Calculated properties

## Ta2WMo8 [C2/m], (001)-oriented surface, 13.6 Å thin film
r²SCAN results
⟨d_NN⟩: 2.659 Å
film thickness (nucleus to nucleus): 12.62 Å
minimum distance between any two atoms: 2.501 Å

## LuScNb2Si2 [P4mm]
LDA results
electronic density of states near the Fermi level (within about 0.4 eV): 0.784 states/eV per atom

## ZrTi6SnSi3 [R3m]
PET-OMAD-S (machine-learned potential) results
v_t (polycrystal): 3.313 km s⁻¹
elastic Debye temperature θ_D: 435.0 K

## Nb4Ir4Ga2BiSb [I-4]
r2SCAN+rVV10 results
hole effective mass m_h* harmonically averaged over directions: 0.454 m0
energy of mixing ΔE_mix (reference states: Nb2Ir2GaBi and Nb2Ir2GaSb, both in space group I-42d): 1.525 meV/atom